Computed values

According to CCSD(T)//ωB97X-D3(BJ), the gas-phase dissociation Al(OMe)3 → Al(OMe)2 + OCH3 (remark: not checked against measurements) has a BDE at 0 K of 4.97 eV.